YPd₄Pt in C2/m, monoclinic
functional: r2SCAN
formation energy: -0.61 eV per atom

C₅H₇BClNO₂ in Pc, monoclinic
functional: r2SCAN+rVV10
electrons per atom (filled shells, C 2p): 2.8
band centre from the valence band top (filled shells, C 2p): -4.36 eV
electrons per atom (filled shells, H 1s): 0.6
band centre from the valence band top (filled shells, H 1s): -5.78 eV
electrons per atom (filled shells, B 2p): 1.3
band centre from the valence band top (filled shells, B 2p): -4.36 eV

AgTaMoO₆ in P3̄1c, trigonal
functional: r2SCAN
distance to the next valence band: 0.21 eV

ZnC4N2S4O8F12 in P21/c
functional: r2SCAN+rVV10
bulk over shear modulus: 1.46
longitudinal sound speed: 3.32 km/s
transverse sound speed: 1.99 km/s
mean sound speed: 2.20 km/s
Debye temperature: 283 K
minimum lattice thermal conductivity: 0.76 W/(m K)

Sc5NiPd4 in P4/mmm
functional: r2SCAN
mean Bader basin volume (Sc): 10.9 Å³
mean Bader basin volume (Ni): 21.4 Å³
mean Bader basin volume (Pd): 24.6 Å³

Hf4ZnC3 in P63/mmc
functional: r2SCAN
reflectance (450 nm): 40 %
reflectance (550 nm): 35 %
reflectance (633 nm): 44 %
reflectance (650 nm): 47 %

SbOF in Pbca, orthorhombic
functional: r2SCAN+rVV10
formation energy: -1.95 eV per atom

Pb₅SnSe₆ in C2/m, monoclinic
functional: r2SCAN+rVV10
energy above hull: 10 meV/atom
cohesive energy: 3.56 eV/atom
density: 7.88 g/cm³
formation energy with spin-orbit coupling: -0.541 eV/atom

YUPt₆ in P4/mmm, tetragonal
functional: r2SCAN
sizes of spin moments (with spin-orbit coupling, U): 1.38 μB
net spin moment (with spin-orbit coupling): 1.40 μB per formula unit

LiNi₄Al₃ in P4/mmm, tetragonal
functional: r2SCAN
formation energy: -0.49 eV per atom

Cu₂SiSe₃ in Cmc2₁, orthorhombic
functional: r2SCAN
hole mass (along a): 0.63 m_e
hole mass (along b): 0.82 m_e
hole mass (along c): 0.99 m_e

Sr₇Al₄Sn₉ in Fmm2, orthorhombic
functional: r2SCAN
mean Bader charge (Sr): 1.37 e
mean Bader charge (Al): 0.85 e
mean Bader charge (Sn): -1.44 e

Ag6Ga5Al in C2/m
functional: r2SCAN
formation energy: 0.04 eV per atom

ZnMn₄O₈ in R3̄m, rhombohedral
functional: r2SCAN+U
volume: 11.3 Å³ per atom

Ba₂Mg₆AgAl in R3̄m, rhombohedral
functional: r2SCAN
remark: metallic, and in good metals electrons carry most of the heat
bulk over shear modulus: 1.63
longitudinal sound speed: 4.33 km/s
transverse sound speed: 2.52 km/s
mean sound speed: 2.79 km/s
Debye temperature: 268 K
minimum lattice thermal conductivity: 0.54 W/(m K)

Ce₆AmO₁₂ in R3̄, rhombohedral
functional: HSE06
calculated least direct gap: 0.17 eV